{"compound": "Sc3SeP2", "space_group": "Immm", "method": "HSE06", "formation energy [eV/atom]": -1.81}
{"compound": "Pb3ZnTe4", "space_group": "C2/m", "method": "PET-OMAD-S (machine-learned potential)", "bulk modulus [GPa]": 44}
{"compound": "cobalt iridium silicide CoIrSi4", "space_group": "R-3m", "method": "PET-OMat-S (machine-learned potential)", "formation energy [eV/atom]": -0.45}
{"compound": "Ti2NbAl5", "space_group": "I4/mmm", "method": "HSE06", "remark": "doubtful: it includes the strain energy of another functional's geometry", "formation energy [eV/atom]": -0.46}
{"compound": "Be3Hg5S6Se2", "space_group": "P3m1", "method": "HISS", "electron effective mass [m_e]": 0.15}
{"compound": "lanthanum iron germanide LaFeGe3", "space_group": "I4mm", "system": "-2.25% isotropic strain within the (001) plane", "method": "SevenNet-0 (machine-learned potential)", "remark": "without LO-TO splitting", "highest zone-center phonon [cm-1]": 272}
{"compound": "Ga4P3Sb", "space_group": "Amm2", "method": "MN15", "computed smallest direct gap [eV]": 2.410}
{"compound": "indium gallium telluride InGaTe3", "space_group": "Cmc2_1", "method": "HSE06+D3(BJ)", "formation energy [eV/atom]": -0.34}
{"compound": "Na2HfCl2Br4", "space_group": "C2/m", "system": "on the lattice of In2HfCl2Br4", "method": "LDA", "computed smallest direct gap [eV]": 2.958}
{"compound": "Sn2Si3C3", "space_group": "Pm", "system": "+0.5% isotropic strain within the (100) plane", "method": "HSE06", "computed band gap [eV]": 0.00}
{"compound": "sodium calcium bismuth oxide NaCa2BiO", "space_group": "P4/mmm", "method": "SOGGA", "hole mass (harmonic mean over directions) [m_e]": 0.145, "shear modulus (Hill average) [GPa]": 42.95, "Young's modulus (Hill average) [GPa]": 101.7, "elastic constant C11 [GPa]": 109.2, "elastic constant C12 [GPa]": 35.45}
{"compound": "rubidium manganese iodide Rb2MnI4", "space_group": "I4/mmm", "method": "PBEsol", "formation energy [eV/atom]": -1.17}